First-principles data

We ran DD-RSH-CAM on a Mo_V center in brannerite-type zinc metavanadate (remark: further charges may be stable) and found that its (+1/0) thermodynamic transition level below the conduction band edge is 1.84 eV. When a Ti_Sr center in tetragonal SrTiO3 (strontium titanate) (P4mm, #99) is calculated with DD-RSH-CAM (remark: further charges may be stable; By its imaginary polar vibration the perfect crystal would distort at 0 K, and these numbers are for the undistorted form), the (+2/+1) thermodynamic transition level below the conduction band edge is 1.55 eV. We ran r²SCAN with HSE06 band edges on a Ni_Mg center in rhombohedral ordered Mg0.5Cd0.5O (R3m, #160) (remark: further charges may be stable) and found that its (+1/0) thermodynamic transition level below the conduction band edge is 0.78 eV. We ran DD-RSH-CAM on Ti on Al's site in Ba3Al2F12 (Pnnm) and found that its (0/-1) thermodynamic transition level below the conduction band edge is 3.41 eV.